crystal, symmetry, case, functional, remark, result
a-HfO2 slab with 6.7 surface OH per nm², -, "reaction O-H* + Ru(EtCp)2 → O-Ru(EtCp)* + EtCpH (Ru(EtCp)2 = bis(ethylcyclopentadienyl)ruthenium) at a full inhibitor layer of ethanol (bound by EtOH + OH* → C2H5O* + H2O; 5.9 per nm²), less one molecule per cell,, at a gas pressure of 10 Pa, in a 1.19 nm² simulation cell", transition-state theory on r2SCAN+rVV10, not checked against measurements; an unconfirmed saddle; one patch of a glass that a learned potential made; with estimated vibrations, "log10 of the net rate per site in s⁻¹ at 150 °C, ignoring competing reactions -26.7; log10 of the net rate per site in s⁻¹ at 250 °C, ignoring competing reactions -20.9; log10 of the net rate per site in s⁻¹ at 350 °C, ignoring competing reactions -17.3"
"transition state 2 of the Ga(OH)2(H2O)-PH2 + OH⁻ reaction in aqueous solution (Ga–P scission, cluster model of GaP)", -, "1 further explicit water, etchant at 1 mol/L, hydrolysis; at this point: H transfer", ωB97M-V/SMD//B3LYP-D4, -, partial charge on the central Ga from IAO population analysis 1.37 e; IAO-derived partial atomic charge on the P being displaced -0.55 e
sapphire (alumina), -, "Au_i, total magnetic moment 0 μB for q = +3 and 1 μB for q = +2, metastable configuration at q = +2", DD-r2SCAN, the same atoms are lower as another defect; such values missed their lab check, "ΔE_rel at q = +3, initial geometry q = +2 1.30 eV; ΔE_rel at q = +2, initial geometry q = +3 2.75 eV"
gaseous HfH2F, -, name: fluorodihydridohafnium, binary-encounter-Bethe (BEB) theory on Hartree-Fock orbitals with an ωB97M-V threshold, not checked against measurements; Hartree-Fock's electronic state may differ from DFT's; a structure keeps a stray imaginary mode, "k_iz (Maxwellian, T_e = 2 eV) 3.6e-16 m³/s; k_iz (Maxwellian, T_e = 3 eV) 2.3e-15 m³/s; k_iz (Maxwellian, T_e = 5 eV) 1.2e-14 m³/s; k_iz (Maxwellian, T_e = 10 eV) 5.2e-14 m³/s"
the reaction Ir(cod)(Cp)* → Ir(cod)* + (Cp)* on Ir(111), -, "cod: 1,5-cyclooctadiene", harmonic transition-state theory on r2SCAN+rVV10//rev-vdW-DF2, the same calculation in rev-vdW-DF2 missed its lab check on barriers; the saddle is mainly another motion than the bond's breaking, lg(k_fwd/s⁻¹) at 200 °C 2.3; lg(k_fwd/s⁻¹) at 300 °C 4.4; lg(k_fwd/s⁻¹) at 400 °C 5.8; base-10 logarithm of the per-site reverse rate constant in s⁻¹ at 300 °C and unit coverages -22.7; log10 of the reactive sticking probability at 300 °C -0.2
quartz (silica), #154, "Ir_Si, N↑ − N↓ equivalent to 2 μB at q = -3 and 1 μB at q = -4", DD-r2SCAN, the spin is unsure; an unsure charge correction, "total mass-weighted distortion ΔQ (-3/-4) 2.59 amu^½ Å; max. atomic displacement, -3/-4 0.20 Å"
CHCHCC* → CHCC* + CH* on Cu(111), -, -, optB88-vdW//rev-vdW-DF2, the same calculation in rev-vdW-DF2 missed its lab check, "forward barrier E_a,fwd, referenced to the adsorbed reactant 1.97 eV"
a-InGaZnO (In:Ga:Zn = 4:2:3), -, "O atom (bonded to 1 In, 1 Ga and 2 Zn; 3.00 Å from the defect) at an O vacancy (charge +2; the missing O was bonded to 1 In, 1 Ga and 1 Zn; nearest metals Zn at 2.0 Å, Ga at 2.5 Å, In at 2.5 Å, Zn at 3.2 Å and Ga at 3.6 Å)", r²SCAN, such values missed their lab check; a learned potential made the glass, ¹⁷O quadrupole coupling C_Q (eQV_zz/h) -2.22 MHz; quadrupole asymmetry parameter η 0.49
a-InGaZnO (In:Ga:Zn = 5:1:3), -, "O atom (neighbours Ga at 1.86 Å (which has 4 O), In at 2.10 Å (5 O), In at 2.27 Å (6 O); 2.73 Å from the defect) at an O vacancy (charge +2; the missing O was bonded to 1 In, 1 Ga and 2 Zn; nearest metals Zn at 2.0 Å, Zn at 2.3 Å, In at 2.6 Å, Ga at 2.9 Å and Ga at 3.2 Å)", r²SCAN, such values missed their lab check; a learned potential made the glass; includes a lasting rearrangement of the glass, ¹⁷O quadrupole coupling C_Q (eQV_zz/h) -5.75 MHz; quadrupole asymmetry parameter η 0.80
"dissociative electron ionisation of isolated Nb(OH)4 (products: Nb(OH)3, OH⁺, 2 e⁻)", -, -, ωB97M-V//ωB97X-D3(BJ), not checked against measurements; a ground state's spin is unsure, 0 K thermochemical limit for the reaction 17.37 eV
the gas-phase dissociative electron attachment e⁻ + MoOClBr → MoOCl⁻ + Br, -, -, B2GP-PLYP-D3(BJ)//ωB97X-D3(BJ), not checked against measurements; a ground state's spin is unsure, 0 K thermochemical limit for the reaction 2.43 eV
"clean (010)-oriented NiSi surface (Pnma convention, b shorter than a and c)", -, "surface Ni atom (bonded to 5 Si, and to Cr of the adsorbate; 0.1 Å above the adsorbate-free surface's top heavy atom) beside reacted Cr(CO)6 (split into C5CrO5 (on Ni and Si) and CO (on Ni)), surface concentration Γ = 0.89 nm⁻²", r2SCAN ΔSCF on r2SCAN+rVV10 geometries, "its lab check passed, but had no case like this; the thin slab distorts; the surface is metastable, as it has a lower form; other products may be lower", "Ni 2p3/2 binding energy shift relative to the substrate peak -0.76 eV; Ni 2p3/2 XPS shift due to initial-state effects, measured from the substrate's own peak -0.56 eV; final-state term of ΔE_B(Ni 2p3/2) relative to the substrate peak -0.20 eV"
cubic aluminum arsenide, -, "B_i, net charge +1 e", r2SCAN + T-matrix, not checked against measurements; the defect's scattering is probably a little low; a weak resonance can come from the cell's size, resonant frequency of phonon–defect scattering 1.8 THz
a-TiO2 slab with 4.1 surface OH per nm², -, "reaction O-[C6H11]* + MoO2Cl2 → O-MoOCl2(O[C6H11])* at a full inhibitor layer of 3-hexyne (bound by hexyne + H* → C6H11*; 2.7 per nm²), less one molecule per cell,, at a gas pressure of 10 Pa, in a 1.46 nm² simulation cell", transition-state theory on optB88-vdW//r2SCAN+rVV10, "not checked against measurements; one patch of a glass that a learned potential made; the product can fall back, so it assumes a further step that takes 1 s; with estimated vibrations", "log10 of the net rate per site in s⁻¹ at 250 °C, ignoring competing reactions -6.7; log10 of the net rate per site in s⁻¹ at 400 °C, ignoring competing reactions -5.5; log10 of the net rate per site in s⁻¹ at 550 °C, ignoring competing reactions -6.5"
CO adsorbed on the Rh(111) surface precovered with 3.0 × 10^14 Cl atoms/cm², -, slab area 1.01 × 10⁻¹⁴ cm² per cell, rev-vdW-DF2, -, smallest bond length between C of the adsorbate and Rh of the surface 2.07 Å; d_C–O of the adsorbed species 1.19 Å
"thermal ALD of molybdenum films on Mo(110) from MoO2I2, with (CH3)3CNH2 as the second reactant", -, "doses: 10 Pa for 2 s then 100 Pa for 10 s, with 5 s purges", a mean-field microkinetic model on RPBE//rev-vdW-DF2 (worse than guessing on published processes), "this model missed its lab check; saturation is unsure, as dense layers rebuild the surface; no growth of Mo; that may be false, as this functional puts deposition too far uphill", net Mo atom uptake per ALD cycle at 100 °C 0.00 atoms/nm²; net Mo atom uptake per ALD cycle at 200 °C 0.00 atoms/nm²; net Mo atom uptake per ALD cycle at 300 °C 0.00 atoms/nm²; net Mo atom uptake per ALD cycle at 400 °C 0.00 atoms/nm²
a-InGaZnO (In:Ga:Zn = 1:1:4), -, "H atom (neighbours Ga at 1.58 Å (which has 4 O), Zn at 1.75 Å (3 O); nearest O at 2.60 and 2.77 Å) at an O vacancy holding one H (charge +1; as H on metal; the missing O was bonded to 1 Ga and 3 Zn; nearest metals Ga at 1.7 Å, Zn at 1.9 Å, Zn at 2.5 Å, Zn at 2.6 Å and Zn at 3.2 Å)", HSE06 on r2SCAN geometries, "such values missed their lab check, which had only other elements; a learned potential made the glass; includes a lasting rearrangement of the glass", ²H quadrupolar coupling constant (C_Q) 0.098 MHz; quadrupole asymmetry parameter η 0.15
acac* + H2O* → Hacac* + OH* on Ni(111), -, "Hacac: acetylacetone (enol), acac: acetylacetonate", r2SCAN+rVV10//rev-vdW-DF2, not checked against measurements, "reaction energy E_rxn, non-interacting separate adsorbates -0.03 eV"
the gas-phase reaction Ti(CH2tBu)(NMe2)3 → Ti(NMe2)3 + CH2tBu, -, -, PBE0-D3(BJ), -, bond-breaking enthalpy at 298 K 245.1 kJ/mol; molar reaction entropy Δ_rS_m at 298 K and 1 bar 207 J/(mol K)
"2L α-In2Se3 (tetrahedral sides inward, AcBbA/BcCaB → AcBbA/CaAbC sliding)", -, "in-plane lattice strained +1% along both axes, site letters run upward, cations lowercase and anions uppercase", optB86b-vdW, "the same calculation in r2SCAN+rVV10 missed its lab check; a layer's own planes slip at some shifts, so it may keep its form only by symmetry; sensitive to the choice of valence shells", shear domain wall width (Frenkel-Kontorova model) 3.31 nm
amorphous In-Ga oxide (In:Ga = 1:5), -, "O atom (neighbours Ga at 1.91 Å (which has 4 O), Ga at 1.92 Å (4 O), In at 2.12 Å (5 O); 1.93 Å from the defect) at an O vacancy (charge +1; the missing O was bonded to 1 In and 2 Ga; nearest metals Ga at 1.6 Å, Ga at 1.7 Å, In at 2.6 Å, Ga at 3.3 Å and In at 3.7 Å)", HSE06 on r2SCAN geometries, a learned potential made the glass; this form is never the stable one in HSE06, s contribution to the local spin moment in the PAW sphere 0.009 electrons; on-site p spin magnetisation within the PAW radius 0.042 electrons
the gas-phase reaction AsH2(NiPr2) → AsH2(NHiPr) + propene, -, -, r2SCAN-D4//PBE0-D3(BJ), not checked against measurements, "reaction enthalpy change, ΔH_rxn (298 K) 60.8 kJ/mol"
the reaction HBr* → Br* + H* on N-terminated ε-TaN(10-11), -, -, r2SCAN+rVV10//rev-vdW-DF2, the same calculation in rev-vdW-DF2 missed its lab check; the saddle is mainly another motion than the bond's breaking, "forward barrier E_a,fwd, referenced to the adsorbed reactant 0.11 eV; energy of the activated complex relative to the reactant in the gas phase -0.82 eV"
dissociation of adsorbed CH3C into adsorbed CH3 and adsorbed C on the Si-terminated (112) surface of tetragonal WSi2, -, -, RPBE//rev-vdW-DF2, not checked against measurements; the surface itself rearranges, "reaction energy E_rxn, non-interacting separate adsorbates 0.28 eV"
NH on Al-terminated theta-CuAl2(001), -, slab area 1.46 × 10⁻¹⁴ cm² per cell, rev-vdW-DF2, lies above a mixture of thinner and denser layers in rev-vdW-DF2, "Φ(θ = 6.2 nm⁻²) 2.52 eV; Δq_Bader per adsorbate (mean, negative for electron gain) at 6.2 nm⁻² -1.67 e; Φ(θ = 8.2 nm⁻²) 2.50 eV; Δq_Bader per adsorbate (mean, negative for electron gain) at 8.2 nm⁻² -1.61 e"
4H-SiC(11-20):H, -, "reaction SiH2(g) + H* → SiH3* (insertion in a surface bond) at a surface Si atom, slab model with a 1.07 nm² lateral cell", transition-state theory on ωB97M-V//r2SCAN+rVV10, not checked against measurements; a structure isn't fully relaxed, "decadic logarithm of the rate per available site in 1/s, from the gas phase over the barrier, at 1 Torr and 1100 °C 4.7; decadic logarithm of the rate per available site in 1/s, from the gas phase over the barrier, at 1 Torr and 1350 °C 4.4; decadic logarithm of the rate per available site in 1/s, from the gas phase over the barrier, at 1 Torr and 1600 °C 4.3"
monoclinic ZrO2, P21/c, "Li on Zr's site, in its lowest form at each charge", DD-r2SCAN, a doubtful state; not checked against measurements, "acceptor ionization energy (0/-) 1.89 eV; pressure coefficient of the energy separation from the VBM up to the (0/-1) level -6 meV/GPa; d(E_C − E_T)/dp, 0/-1 level 8 meV/GPa"
"ZrO2 (polar orthorhombic, Pca2_1) co-doped with La on 6.25% and Si on 3.12% of cation sites, with charge-compensating vacancies on 1.56% of the O sublattice", -, "0 GPa, one Zr29La2SiO63 quasirandom supercell, lowest of the unconstrained ferroelectric switching paths found, 32 formula units", HSE06 on r2SCAN+rVV10 geometries, -, computed VBM–CBM gap (at the transition state) 5.18 eV
the gas-phase reaction RuCp2 + SiH(NH2)3 → RuHCp + Si(NH2)3(cyclo[CHCHCHCHCH]), -, second reactant: a molecular model of a hydride on nitride; surface modeled: silicon nitride, PW6B95-D3(BJ)//ωB97X-D3(BJ), "not checked against measurements; the saddle lies below the separated products; another of the model's groups binds in the highest saddle, which may lie too low", 298 K activation enthalpy for the singlet channel measured from the separated-reactant asymptote 212.6 kJ/mol
gas-phase Fe(NO)⁺ production via e⁻ + Fe(NO)2 → Fe(NO)⁺ + NO + 2e⁻, -, -, ωB97M-V//ωB97X-D3(BJ), not checked against measurements; spin-contaminated, 0 K thermochemical limit for the reaction 9.45 eV
nickel monoaluminide, #221, "vacancy-mediated tantalum diffusion, substituting for Al, as a complex with a vacant Al site", optB86b-vdW on r2SCAN geometries, not checked against measurements; an upper bound; activation energies built on it missed their lab check, "E_m (3D) 1.99 eV; peak energy of the highest impurity–vacancy exchange step, measured from the most strongly bound impurity–vacancy pair 1.99 eV"
"gallium zinc oxide (amorphous, 1 Ga per 1 Zn)", -, "O atom (bonded to 2 Ga and 2 Zn; 2.53 Å from the defect) at an O vacancy holding two H (charge 0; as two H on metals; the missing O was bonded to 2 Ga and 2 Zn; nearest metals Ga at 1.9 Å, Zn at 2.3 Å, Zn at 2.7 Å, Zn at 3.0 Å and Ga at 3.0 Å)", r²SCAN, not checked against measurements; a learned potential made the glass; with the core hole its sign may differ, "initial-state O 1s binding energy relative to the average for oxygen in the defect-free film 0.30 eV; O 1s binding energy shift without final-state effects, relative to the same atom in the absence of the defect 0.19 eV"